Computed values

CdHg3BeSTe4 [Pm] was studied in DFT (r2SCAN), where its energy of formation equals -0.27 eV/atom.
the (101) tetragonal LaCoSb₂ surface [P4/nmm] (8.0 Å thin film) was studied in DFT (r2SCAN), where its net moment equals 0.30 μB/atom.
Within DFT (r2SCAN), C replacing B (9-fold site) in orthorhombic HfNb₂B₄ [Immm] (1 out of 20) is found to have a density of states within about 0.4 eV of the Fermi level of 0.190 states/eV per atom.
Within DSH, a neutral Sn interstitial in triclinic BaVSnF₆ [P1] (supercell size: 27 atoms) is found to have a theoretical gap between filled and empty levels of 2.330 eV, a net spin moment of the cell of 9 μB and a largest spin moment on one atom of 2.338 μB.
Within DFT (PBEsol), orthorhombic La₂Pd₂SiGe₃ [Amm2] is found to have a volume of 20.2 Å³/atom.
The (10-10) surface of Zr3O [R-3c] (4.8 Å film) was studied in SevenNet-0 (machine-learned potential), where its surface energy equals 1.58 J/m2.
KCr3O8 [P-1] was studied in PBEsol+DMFT, where its largest lasting moment of a d shell in the paramagnet equals 2.809 μB and its largest instantaneous moment of a d shell equals 2.996 μB.
Within DFT (PBEsol), Ca2OsInO6 [P21/c] (remark: not the ground state) is found to have a largest spin moment on one atom of 1.516 μB.
Within r2SCAN+SOC, tetragonal Mg₂Pt₄AlSi₃ [P4̄m2] is found to have a density of states within about 0.4 eV of the Fermi level of 0.377 states/eV per atom.
Within DFT (r2SCAN), S replacing Se (site 1 of 2) in rhombohedral Sc₈As₃PSe₄ [R3̄m] (1 out of 8) is found to have a lattice constant a of 7.676 Å, a lattice constant c of 18.94 Å, a mean distance from the doped site to its 6 nearest neighbours of 2.763 Å and a change in volume per atom of -0.773 %.
Sn replacing In (site 2 of 2) in triclinic In₂Ga₆AsSb₇ [P1] (1 out of 6) was studied in hybrid DFT (HSE06), where its theoretical gap between filled and empty levels equals 0.000 eV.
Within PET-MAD-S 1.6 (machine-learned potential), the (101̄0) trigonal La₃As₂S surface [P3̄m1] (11.1 Å thin film) is found to have a surface energy of 1.59 J/m2.
Within PBEsol+DMFT, monoclinic TiSnS₂Se₂ [Cm] is found to have a largest lasting moment of a d shell in the paramagnet of 0.000 μB and a largest instantaneous moment of a d shell of 1.427 μB.
Within optB88-vdW, a neutral Si vacancy in LuPd2Si2 [I4/mmm] (25-atom cell, from the pure elements) (remark: doubtful: it includes the strain energy of another functional's geometry) is found to have a defect formation energy of 1.57 eV.
Within hybrid DFT (HSE06), Co replacing Ca in cubic pyrochlore Ca₂Ta₂O₇ (1 out of 8) is found to have a theoretical gap between filled and empty levels of 3.642 eV, a net spin moment of the cell of 3 μB and a largest spin moment on one atom of 2.605 μB.
A neutral Al-on-As antisite in Al3AsSb2 [P63mc] (48-atom cell) was studied in hybrid DFT (HSE06) (remark: doubtful: the moment doesn't fit the electron count, so bands are partly filled on this k-mesh), where its theoretical widest gap near the Fermi level equals 0.310 eV, its theoretical gap between filled and empty levels equals 0.000 eV, its net spin moment of the cell equals 1 μB and its largest spin moment on one atom equals 0.087 μB.